Relaxed structures from a DFT study of a regular O atom (as a self-trapping site) near the interface of amorphous HfO2 on amorphous InGaZn4O7

They can include metastable forms and reference structures, such as a clean host or a free molecule. Learned potentials proposed many of the starting structures, and made any amorphous part.

A periodic cell (11 Ga, 40 Hf, 11 In, 157 O and 44 Zn atoms, charge +2), relaxed in HSE06:
263
Lattice="11 0 0 0 11 0 0 0 26.5684" pbc="T T T"
O 4.408 8.582 0.14
O 10.969 7.085 0.519
O 2.96 6.454 0.702
O 9.741 9.457 0.845
In 1.544 2.451 0.946
O 6.796 8.936 0.901
Zn 7.381 7.072 1.094
Zn 0.201 10.708 1.141
O 6.195 5.528 1.315
Zn 5.903 1.765 1.451
O 1.296 4.419 1.51
Zn 2.909 8.332 1.526
O 1.919 9.929 1.512
O 5.174 10.949 1.481
In 8.018 10.469 1.572
O 10.915 1.537 2.044
Zn 4.47 6.001 2.027
Zn 3.363 0.023 2.222
O 7.86 1.406 2.249
Zn 10.194 7.875 2.178
O 2.682 1.825 2.542
Zn 5.583 9.113 2.525
O 5.415 3.224 2.578
O 8.926 4.093 2.682
Zn 6.95 4.341 2.707
Ga 9.335 2.333 2.769
O 8.456 7.214 2.767
O 4.278 7.78 2.907
Zn 1.507 5.159 3.247
O 3.486 5.4 3.637
O 0.144 6.503 3.64
O 7.085 9.942 3.56
Zn 1.011 1.839 3.774
In 3.784 3.206 3.78
O 10.289 9.165 3.898
O 4.038 10.542 4.04
In 9.07 5.684 4.125
Zn 5.827 0.207 4.42
Zn 8.255 8.668 4.437
O 9.99 1.865 4.506
O 1.768 3.52 4.457
O 7.121 4.864 4.62
O 2.216 8.342 4.581
Ga 3.631 7.017 4.658
Zn 10.172 10.927 4.739
Ga 0.427 7.946 4.765
O 5.07 2.061 5.043
O 1.306 0.287 5.114
Ga 2.766 10.013 5.189
Zn 6.417 3.355 5.514
O 8.315 7.178 5.657
O 5.083 7.378 5.72
Zn 1.082 4.68 5.934
O 10.083 4.956 5.856
Zn 9.602 3.059 6.11
Zn 6.556 6.134 6.087
O 8.921 10.396 6.111
O 2.426 6.094 6.255
O 6.046 10.846 6.396
O 0.112 7.926 6.567
Ga 1.216 1.342 6.666
O 7.809 2.415 6.742
Zn 4.708 1.31 6.782
Zn 5.392 8.98 6.756
Ga 7.724 0.507 6.948
O 0.497 2.989 6.933
O 5.379 4.501 6.889
O 3.319 9.486 6.899
In 9.487 6.566 7.319
O 2.885 1.12 7.405
Zn 10.222 9.559 7.366
Zn 3.739 5.305 7.502
Zn 2.016 7.671 7.554
O 0.124 0.3 7.716
O 7.646 5.535 7.979
In 6.595 3.673 8.433
O 6.368 8.35 8.365
O 5.261 2.033 8.514
Ga 2.682 10.463 8.477
Zn 0.656 3.893 8.732
O 10.69 5.575 8.736
O 9.414 8.389 8.743
O 7.724 0.271 8.755
O 1.474 9.098 8.843
O 2.624 4.16 8.898
O 3.505 6.904 8.854
Zn 3.338 2.367 9.21
Ga 0.259 0.929 9.449
Zn 4.647 8.368 9.454
Zn 5.76 0.536 9.61
In 6.75 6.473 9.597
O 4.207 10.261 9.605
O 2.061 0.786 9.828
O 10.705 2.598 9.824
In 7.728 9.355 9.788
O 5.357 4.921 10.029
In 10.942 8.946 10.28
Zn 8.264 1.378 10.418
O 7.37 3.144 10.408
In 3.307 5.522 10.448
O 10.134 10.875 10.385
Ga 10.278 5.938 10.461
O 8.429 6.137 10.873
O 6.065 7.998 10.851
O 4.068 2.113 11.051
O 0.52 7.141 11.074
O 6.921 10.991 11.087
Zn 5.566 3.37 11.356
In 3.327 0.009 11.524
O 8.932 8.876 11.483
Zn 8.425 4.292 11.631
O 10.418 4.579 11.721
Zn 10.773 2.651 11.776
O 1.599 9.841 11.948
O 2.296 4.627 12.079
O 3.699 6.924 12.076
Zn 2.051 7.986 12.155
Zn 9.411 10.637 12.216
O 9.082 1.625 12.275
Zn 2.746 2.702 12.409
Zn 8.277 7.4 12.528
Ga 5.159 7.972 12.526
O 4.69 9.754 12.586
Zn 6.351 10.801 12.918
O 1.018 1.88 13.008
Zn 0.562 5.477 13.063
O 5.138 4.031 13.168
O 6.508 7.058 13.42
O 3.712 0.972 13.459
O 8.175 4.133 13.567
Zn 3.49 5.159 13.601
Zn 1.029 10.913 13.684
O 6.528 1.631 13.766
Ga 8.248 2.298 13.817
O 1.365 7.167 13.769
O 9.514 6.699 13.888
O 10.18 10.02 13.872
Zn 6.479 5.112 13.968
Zn 10.716 8.165 14.286
O 7.114 9.612 14.287
O 2.962 3.245 14.43
Zn 4.053 10.291 14.598
Hf 4.801 2.254 14.666
O 10.93 4.318 14.66
O 4.473 8.249 14.758
O 2.152 9.795 14.92
Hf 1.141 2.749 15.003
O 9.245 1.554 15.165
Hf 9.264 5.298 15.341
Hf 8.696 10.367 15.343
O 3.081 5.811 15.422
Hf 2.534 7.767 15.405
Hf 6.465 7.872 15.497
O 0.919 0.931 15.638
O 7.237 5.93 15.616
O 4.751 0.714 16.019
O 5.107 3.802 16.034
O 0.594 8.014 16.138
O 8.429 8.385 16.09
O 8.184 3.817 16.259
O 7.507 0.476 16.557
O 10.183 10.064 16.619
O 1.841 3.361 16.854
Hf 1.246 10.318 16.852
O 5.325 6.543 17.021
O 5.834 9.094 17.017
Hf 3.403 4.671 17.066
O 9.789 6.066 17.148
Hf 8.718 2.09 17.171
O 2.841 8.764 17.218
Hf 6.563 4.729 17.356
Hf 10.022 8.086 17.403
Hf 5.812 0.054 17.648
O 10.234 3.536 18.046
O 1.886 0.714 18.102
Hf 4.429 7.932 18.171
O 10.091 1.072 18.322
O 7.185 2.811 18.277
O 2.955 6.206 18.341
Hf 0.878 2.327 18.528
O 4.848 4.241 18.509
O 0.238 9.422 18.633
O 7.639 5.824 18.766
O 8.704 8.661 18.901
O 7.436 0.216 19.011
O 4.71 9.865 18.992
O 5.045 1.472 19.236
Hf 9.514 5.088 19.173
O 2.259 3.767 19.329
O 0.34 6.89 19.397
Hf 9.333 10.588 19.532
O 5.58 7.382 19.828
Hf 4.141 3.213 20.088
Hf 1.853 5.689 20.065
Hf 7.14 1.933 20.207
Hf 7.613 7.659 20.235
O 8.582 3.587 20.318
Hf 1.043 8.755 20.315
O 2.358 10.305 20.53
O 0.544 1.986 20.552
Hf 4.31 10.952 20.57
O 10.85 4.692 20.744
O 2.747 7.579 20.665
O 8.911 1.087 20.834
O 8.953 6.43 20.919
O 10.85 10.324 21.048
O 5.866 3.308 21.144
O 3.256 1.66 21.218
O 3.593 5.014 21.222
O 8.323 9.502 21.289
O 6.126 0.489 21.431
Hf 9.886 2.688 21.546
Hf 4.704 7.354 21.654
Hf 1.508 0.668 21.815
O 4.669 9.395 21.919
O 10.959 8.012 22.05
O 6.691 7.96 22.128
O 1.388 5.949 22.291
Hf 10.237 6.018 22.408
O 5.897 5.83 22.65
O 8.015 2.613 22.732
Hf 6.59 10 22.678
Hf 9.829 9.867 22.821
O 10.771 1.12 22.979
Hf 6.502 3.981 22.957
O 1.732 9.751 22.981
O 1.24 3.514 23.078
O 10.848 3.909 23.146
Hf 2.956 4.841 23.167
O 3.55 6.986 23.336
Hf 1.557 7.748 23.415
O 8.515 5.372 23.47
O 4.478 3.495 23.596
O 8.243 10.871 23.571
O 8.844 8.222 23.747
O 2.236 1.116 23.781
Hf 7.139 7.036 24.078
O 5.723 0.658 24.227
O 0.02 6.761 24.428
O 6.105 8.854 24.483
Hf 7.7 1.468 24.681
Hf 0.441 2.291 24.671
O 10.832 9.603 24.661
Hf 4.043 1.883 24.883
O 7.102 3.55 24.955
Zn 9.074 4.181 25.03
O 2.464 5.585 24.96
Hf 1.866 10.416 24.961
O 9.478 2.13 25.181
O 5.607 6.113 25.244
O 2.257 8.411 25.19
Hf 3.896 7.101 25.541
Hf 9.879 8.067 25.621
O 2.331 2.848 25.651
O 10.915 4.102 25.749
O 3.674 10.995 25.679
O 8.229 6.928 25.873
O 0.792 0.778 26.083
Hf 5.572 10.13 26.077
O 7.295 0.332 26.303
Zn 5.879 4.395 26.292
O 5.069 2.598 26.392
Hf 1.081 5.563 26.463

A periodic cell (22 Ga, 80 Hf, 22 In, 314 O and 88 Zn atoms, charge +2), relaxed in HSE06:
526
Lattice="11 11 0 -11 11 0 0 0 26.5684" pbc="T T T"
O -6.609 8.6 0.104
O 4.428 8.637 0.179
O -0.024 7.113 0.543
O 2.973 17.444 0.641
O -0.005 18.111 0.55
O 2.962 6.511 0.689
O -1.268 9.495 0.849
In 1.507 2.495 0.935
O -4.205 8.953 0.882
O 6.808 8.967 0.918
In 1.508 13.5 0.872
O -1.254 20.48 0.888
Zn -3.631 7.09 1.092
Zn 0.178 10.778 1.087
Zn 0.206 21.745 1.127
Zn -3.623 18.104 1.157
O -4.809 5.544 1.317
O -4.822 16.562 1.301
Zn -8.109 8.341 1.439
Zn -5.086 12.772 1.404
O 1.327 4.472 1.473
Zn 2.883 8.383 1.513
O 1.899 9.989 1.483
In -3.003 10.502 1.545
O -5.841 10.959 1.483
O 5.197 10.991 1.531
Zn 5.921 12.808 1.464
O 1.284 15.459 1.474
O -9.105 9.931 1.553
In 8.02 10.496 1.601
Zn 4.444 6.036 2.002
O -0.108 12.578 2.025
Zn 4.442 17.007 1.979
O -0.102 1.566 2.051
Zn -0.807 7.901 2.18
Zn -7.653 11.038 2.214
Zn 3.353 11.077 2.192
Zn -0.793 18.894 2.205
O -3.158 12.423 2.267
O 7.849 12.426 2.295
Zn -5.434 9.138 2.484
Zn 5.567 9.141 2.521
O -8.34 12.843 2.527
O 2.654 12.875 2.492
O -5.6 14.229 2.542
O 5.415 14.251 2.607
O -2.078 4.112 2.695
Zn -4.057 4.378 2.715
O -2.099 15.114 2.688
Zn -4.078 15.355 2.697
Ga -1.672 2.353 2.791
O -2.548 7.228 2.77
Ga -1.682 13.354 2.766
O -2.539 18.238 2.8
O -6.736 7.8 2.863
O 4.259 7.812 2.907
Zn 1.502 5.179 3.22
Zn 1.489 16.168 3.221
O -3.927 9.949 3.548
O 3.484 5.42 3.628
O 7.076 9.949 3.583
O 3.468 16.426 3.619
O 0.136 6.506 3.658
Zn 1.001 12.852 3.737
O 0.133 17.504 3.661
Zn 1.01 1.848 3.77
In -7.225 14.218 3.751
In 3.759 14.221 3.764
O -0.72 9.171 3.905
O -0.71 20.168 3.93
O -6.975 10.559 4.042
O 4.005 10.578 4.029
In -1.931 5.697 4.132
In -1.95 16.691 4.139
O 1.758 3.54 4.44
Zn -2.766 8.659 4.404
Zn -5.18 11.216 4.404
Zn 5.804 11.219 4.411
O 1.747 14.534 4.445
O -1.013 1.872 4.522
Zn 8.25 8.684 4.468
O -1.023 12.877 4.5
O -3.881 4.875 4.634
Ga 3.629 7.038 4.642
O 2.203 8.353 4.584
O -3.909 15.88 4.614
Ga 3.657 18.059 4.591
O 2.217 19.342 4.603
Zn -0.847 10.938 4.731
Ga 0.416 7.954 4.774
Zn 10.172 10.934 4.753
Ga 0.429 18.941 4.785
O -5.945 13.078 5.034
O 5.041 13.074 5.046
O -9.698 11.296 5.117
O 1.292 11.305 5.104
Ga -8.238 10.022 5.193
Ga 2.75 10.029 5.183
Zn -4.6 14.368 5.517
Zn 6.392 14.363 5.505
O -2.693 7.191 5.659
O -5.921 7.391 5.698
O 5.068 7.39 5.724
O -2.707 18.181 5.68
Zn 1.072 4.687 5.921
O -0.929 4.96 5.865
Zn 1.06 15.681 5.932
O -0.943 15.954 5.865
Zn -1.41 3.064 6.118
Zn -4.453 6.143 6.092
O -2.079 10.422 6.123
O 8.91 10.399 6.118
Zn -1.412 14.055 6.108
Zn -4.463 17.143 6.095
O 2.411 6.096 6.264
O 2.384 17.077 6.296
O -4.962 10.856 6.387
O 6.029 10.851 6.395
O 0.101 7.933 6.575
O 0.093 18.922 6.582
Ga 1.211 1.343 6.671
Ga 1.204 12.344 6.663
O -3.207 13.424 6.748
O 7.793 13.418 6.744
Zn -5.618 8.988 6.756
Zn 5.375 8.986 6.773
Zn -6.303 12.314 6.771
Zn 4.69 12.312 6.779
O 0.492 2.991 6.927
O -7.675 9.502 6.901
O 3.306 9.5 6.894
O 0.48 13.987 6.934
O -5.624 15.511 6.9
O 5.37 15.509 6.895
Ga -3.291 11.514 6.956
Ga 7.706 11.508 6.952
In -1.521 6.572 7.323
In -1.528 17.562 7.336
Zn -0.794 9.565 7.372
O -8.121 12.126 7.414
O 2.87 12.125 7.412
Zn -0.794 20.556 7.376
Zn 3.727 5.306 7.503
Zn 3.718 16.294 7.502
Zn 2.005 7.665 7.561
Zn 1.996 18.64 7.57
O 0.126 0.29 7.717
O 0.134 11.291 7.726
O -3.359 5.535 7.98
O -3.361 16.531 8.004
O -4.642 8.348 8.363
O 6.354 8.348 8.379
In -4.41 14.67 8.443
In 6.587 14.668 8.431
Ga -8.319 10.453 8.481
Ga 2.671 10.46 8.48
O -5.741 13.028 8.508
O 5.255 13.027 8.511
Zn 0.654 3.889 8.727
O -0.309 5.575 8.73
Zn 0.652 14.889 8.734
O -0.321 16.568 8.749
O -1.593 8.391 8.75
O -3.288 11.267 8.763
O 7.717 11.262 8.758
O -1.595 19.384 8.754
O 1.473 20.083 8.842
O 2.622 4.149 8.902
O 3.501 6.897 8.858
O 1.472 9.088 8.851
O 2.619 15.147 8.91
O 3.504 17.892 8.869
Zn -7.664 13.355 9.212
Zn 3.333 13.356 9.218
Ga 0.259 0.912 9.453
Zn -6.358 8.357 9.462
Zn 4.64 8.356 9.483
Ga 0.257 11.924 9.457
In -4.253 6.466 9.602
O -6.795 10.25 9.611
O 4.198 10.252 9.607
Zn -5.25 11.539 9.624
Zn 5.748 11.532 9.616
In -4.253 17.464 9.626
O -0.305 2.583 9.801
In -3.283 9.349 9.798
In 7.717 9.344 9.803
O -8.941 11.768 9.835
O 2.057 11.777 9.839
O -0.301 13.593 9.826
O -5.644 15.904 10.04
O 5.361 15.907 10.036
In -0.057 8.947 10.296
In -0.054 19.929 10.291
O -0.873 10.878 10.399
O 10.136 10.857 10.391
Zn -2.743 12.361 10.445
Zn 8.253 12.362 10.423
O -3.632 14.13 10.42
O 7.367 14.132 10.401
In 3.307 5.515 10.455
Ga -0.72 5.933 10.457
In 3.311 16.507 10.46
Ga -0.73 16.919 10.479
O -2.567 6.132 10.87
O -4.936 7.986 10.853
O 6.062 7.987 10.873
O -2.575 17.117 10.898
O -6.919 13.085 11.047
O 0.514 7.134 11.08
O -4.089 10.981 11.099
O 6.908 10.98 11.091
O 4.076 13.097 11.051
O 0.513 18.122 11.086
Zn -5.432 14.354 11.37
Zn 5.569 14.358 11.367
O -2.067 8.872 11.486
In -7.668 10.977 11.537
In 3.326 10.988 11.534
O -2.074 19.86 11.491
Zn -2.576 4.283 11.619
O -0.579 4.562 11.702
Zn -2.584 15.272 11.662
O -0.589 15.557 11.734
Zn -0.242 2.634 11.753
Zn -0.245 13.629 11.781
O -9.397 9.798 11.938
O 1.592 9.819 11.942
O 2.295 4.608 12.071
O 3.696 6.923 12.059
O 2.295 15.609 12.082
O 3.706 17.904 12.084
Zn 2.048 7.968 12.176
Zn -1.587 10.623 12.244
Zn 9.414 10.618 12.228
Zn 2.049 18.946 12.18
O -1.928 12.605 12.31
O 9.076 12.602 12.274
Zn -8.257 13.676 12.382
Zn 2.739 13.68 12.399
Zn -2.702 7.393 12.537
Ga -5.834 7.947 12.547
Ga 5.154 7.948 12.569
O -6.292 9.728 12.592
O 4.694 9.736 12.594
Zn -2.718 18.39 12.559
O 1.018 1.818 12.933
Zn -4.638 10.783 12.943
Zn 6.354 10.784 12.931
O 1.013 12.848 12.985
Zn 0.549 5.462 13.064
Zn 0.548 16.445 13.088
O -5.868 15.005 13.177
O 5.139 15.02 13.177
O -4.465 7.047 13.418
O 6.518 7.027 13.436
O -2.829 4.115 13.543
O -7.287 11.921 13.463
O 3.707 11.946 13.457
Zn 3.466 5.096 13.624
O -2.833 15.1 13.59
Zn 3.476 16.121 13.627
Zn -9.963 10.84 13.674
Zn 1.038 10.872 13.693
O 1.376 7.132 13.784
O -4.473 12.611 13.794
O 6.526 12.62 13.769
Ga 8.248 13.285 13.823
O 1.375 18.117 13.792
O -1.461 6.676 13.884
O -0.812 9.989 13.889
Ga -2.748 13.269 13.877
O -1.485 17.662 13.915
O -0.819 20.965 13.873
Zn -4.511 5.105 13.958
Zn -4.532 16.083 13.989
Zn -0.268 8.139 14.335
O -3.847 9.601 14.301
O 7.129 9.589 14.283
Zn -0.272 19.115 14.328
O 2.931 3.186 14.387
O 2.946 14.212 14.409
O -0.092 4.266 14.619
Zn -6.937 10.251 14.614
Zn 4.052 10.259 14.601
O 4.482 8.197 14.737
Hf -6.214 13.222 14.677
Hf 4.793 13.239 14.669
O -0.09 15.275 14.66
O -6.505 8.206 14.755
Hf 1.095 2.664 14.929
O -8.832 9.717 14.902
O 2.164 9.728 14.905
Hf 1.126 13.704 14.985
O -1.731 12.534 15.217
O 9.277 12.536 15.15
Hf -1.723 5.278 15.342
Hf 8.705 10.331 15.349
O 3.075 5.746 15.432
Hf 2.552 7.704 15.433
Hf -2.271 10.347 15.386
Hf -1.753 16.248 15.366
Hf 2.561 18.715 15.433
Hf 6.463 7.836 15.532
Hf -4.5 7.864 15.516
O 3.086 16.758 15.455
O -3.741 5.913 15.602
O -10.069 11.835 15.569
O 0.96 11.874 15.602
O -3.768 16.89 15.632
O -6.247 11.684 16.033
O 4.749 11.694 16.011
O -5.929 14.757 16.044
O -2.539 8.361 16.123
O 5.084 14.767 16.052
O -2.576 19.359 16.116
O -2.821 3.787 16.215
O 0.622 7.959 16.168
O 0.613 18.97 16.171
O -2.84 14.766 16.28
O 7.514 11.469 16.536
O -0.765 10.017 16.629
O -3.491 11.462 16.574
O -0.805 21.012 16.619
O 1.77 3.261 16.749
Hf -9.738 10.259 16.842
O 1.816 14.325 16.82
Hf 1.292 10.288 16.856
O -5.626 6.552 17.017
O 5.367 6.585 17.041
O -5.14 9.094 17.018
O 5.824 9.106 17.008
Hf 3.327 4.571 17.086
O -1.189 6.042 17.139
Hf 3.385 15.625 17.119
O -8.127 8.749 17.214
O 2.873 8.771 17.205
Hf 8.719 13.08 17.163
O -1.219 17.035 17.158
Hf -4.422 4.728 17.346
Hf -2.317 13.068 17.27
Hf -4.452 15.718 17.397
Hf -0.971 19.052 17.435
Hf -0.925 8.061 17.468
Hf 5.823 11.051 17.641
Hf -5.176 11.061 17.675
O -0.783 3.513 18.029
O -9.112 11.676 18.063
O 1.935 11.704 18.076
O -0.774 14.509 18.089
Hf -6.533 7.915 18.182
Hf 4.428 7.93 18.198
O -0.907 1.036 18.288
O 2.917 6.192 18.255
O -0.861 12.046 18.316
O 7.218 13.828 18.278
O 2.984 17.213 18.338
O -3.783 13.891 18.389
Hf 0.864 2.288 18.472
Hf 0.904 13.305 18.505
O -6.178 15.249 18.487
O 4.888 15.265 18.515
O 0.244 20.399 18.647
O -3.336 5.803 18.739
O 0.308 9.427 18.652
O -3.361 16.811 18.792
O -2.273 8.701 18.923
O -2.286 19.642 18.938
O -6.258 9.84 18.991
O 4.713 9.884 18.989
O 7.459 11.225 18.999
O -3.502 11.339 19.031
O 2.262 3.764 19.087
Hf -1.474 5.092 19.159
O -5.974 12.433 19.198
O 5.092 12.498 19.218
O 2.327 14.788 19.231
Hf -1.492 16.073 19.2
O 0.288 6.914 19.351
O 0.351 17.871 19.386
Hf 9.346 10.58 19.53
Hf -1.65 10.633 19.587
O -5.378 7.392 19.84
O 5.623 7.453 19.845
Hf 1.831 5.658 19.99
Hf -6.882 14.159 20.042
Hf 4.183 14.245 20.097
Hf 1.868 16.678 20.075
Hf 7.182 12.952 20.21
O -2.364 3.591 20.328
Hf -3.356 7.699 20.278
Hf 7.638 7.651 20.304
Hf 1.074 8.778 20.341
Hf 1.032 19.722 20.346
Hf -3.821 12.991 20.379
O -2.368 14.633 20.444
O 0.573 1.978 20.513
O 2.822 7.574 20.498
O -8.644 10.27 20.535
O 0.648 12.986 20.516
O 2.408 10.314 20.57
Hf -6.687 10.925 20.561
Hf 4.359 11.011 20.555
O -0.081 4.708 20.708
O -0.064 15.657 20.73
O 2.747 18.551 20.666
O 8.944 12.087 20.824
O -2.028 6.422 20.912
O -2.015 12.144 20.9
O -1.979 17.414 20.902
O -0.158 21.314 21.048
O 3.306 4.75 21.112
O -0.113 10.342 21.063
O 5.919 14.344 21.126
O -5.187 14.416 21.076
O -7.741 12.618 21.198
O 3.328 12.682 21.199
O 3.589 15.985 21.236
O -2.654 9.528 21.3
O 8.297 9.48 21.332
O -4.884 11.478 21.42
O 6.181 11.524 21.43
Hf -1.062 2.68 21.549
Hf 4.647 7.544 21.632
Hf -0.932 13.747 21.557
Hf -6.291 7.346 21.679
Hf -9.478 11.656 21.805
O -6.319 9.397 21.907
Hf 1.589 11.705 21.856
O 4.702 9.53 21.966
O -4.29 7.99 22.149
O -0.068 8.032 22.071
O -0.044 19.006 22.087
O 6.651 7.887 22.21
O 1.45 6.067 22.293
O 1.371 16.923 22.309
Hf -0.706 6.006 22.382
Hf -0.776 16.892 22.43
O 5.205 5.737 22.489
O -5.068 5.855 22.644
Hf -4.434 10.026 22.722
Hf 6.625 10.035 22.702
O -3.379 13.49 22.678
O 8.046 13.623 22.728
Hf -1.157 9.906 22.836
Hf 9.869 9.884 22.853
Hf -4.532 15.117 22.943
O -0.212 1.123 22.959
O -9.308 9.741 23.005
O 1.713 9.763 23.01
O -0.171 12.142 22.953
O 1.593 14.261 22.96
Hf 6.542 15.005 22.956
O 1.266 3.532 23.061
O -0.137 3.935 23.13
Hf 3.255 5.064 23.09
O -0.871 14.997 23.193
Hf 2.877 15.643 23.154
O -3.012 16.568 23.263
O 3.5 7.276 23.356
O 3.581 18.181 23.354
Hf 1.551 18.7 23.441
O -2.45 5.404 23.459
Hf 1.482 7.796 23.509
O -2.755 10.888 23.577
O 8.276 10.916 23.567
O -6.496 14.501 23.64
O 4.589 14.497 23.613
O -2.164 8.274 23.792
O 2.359 12.036 23.805
O -8.755 12.117 23.772
O -2.177 19.318 23.844
Hf -3.837 7.047 24.077
Hf 7.155 7.156 24.221
O -5.307 11.558 24.227
O 5.758 11.684 24.248
O -0.013 6.74 24.491
O -4.907 8.837 24.501
O 6.062 8.947 24.512
Hf 0.504 13.429 24.528
O -0.048 17.732 24.454
Hf 0.499 2.342 24.634
Hf -3.329 12.52 24.633
O -0.151 9.601 24.678
Hf 7.745 12.508 24.69
O -0.191 20.664 24.716
O 2.507 5.663 24.912
Hf -6.979 12.904 24.871
Hf 4.078 12.907 24.876
Zn -1.888 15.08 24.95
O 2.434 16.663 24.858
Zn -1.872 4.215 25.01
Hf -9.146 10.419 24.97
Hf 1.876 10.464 25.013
O -3.819 14.639 24.954
O 7.162 14.583 24.962
O -1.507 13.069 25.076
O -1.472 2.155 25.155
O -5.377 6.117 25.241
O 5.571 6.133 25.176
O 2.168 19.406 25.247
O 2.207 8.454 25.3
Hf -7.081 7.126 25.467
Hf 3.89 7.205 25.534
O 2.382 13.924 25.599
O 2.364 2.858 25.667
Hf -1.139 8.091 25.651
O -7.35 11.015 25.703
O -0.043 15.097 25.723
Hf -1.094 19.111 25.667
O -0.04 4.113 25.756
O 3.695 11.045 25.759
O -2.767 6.923 25.89
O -2.751 17.976 25.949
Hf -5.443 10.161 26.045
O 0.81 0.811 26.089
Hf 5.582 10.207 26.105
O 0.809 11.878 26.05
O -3.748 11.39 26.305
O 7.327 11.375 26.327
O -5.859 13.604 26.332
Zn -5.09 15.426 26.265
Zn 5.905 15.413 26.273
Hf 1.106 5.621 26.404
O 5.11 13.615 26.404
Hf 1.095 16.608 26.412
